1. AsS (Fm-3m): mBEEF (remark: doubtful: it includes the strain energy of another functional's geometry) energy difference ΔE with respect to the C2/c phase 518.6 meV per atom